formula  symmetry  system  functional  result
chalcopyrite CdSnAs2  I-42d  (100) surface  r²SCAN+rVV10  surface energy 0.73 J/m²
Zn4Rb3As4Br  P4/mmm  -  DFT (r2SCAN)  energy of formation -0.69 eV per atom
AlMg6LiO8  Fm-3m  -  r²SCAN+rVV10  volume 8.9 Å³ per atom
Fe2WO5  Cc  -  r²SCAN+U  shear modulus 50 GPa; Young's modulus 134 GPa
CaB2C14  Fmm2  -  DFT (r2SCAN)  shear modulus 86 GPa; Young's modulus 204 GPa
Mo8Ti  I4/mmm  -  DFT (r2SCAN)  net moment 0.00 μB per atom
Ga3In2O7  P2_1/m  -  DFT (r2SCAN)  net moment 0.00 μB per atom
Ga2Pt3  R-3c  -  DFT-PBEsol  volume 15.4 Å³ per atom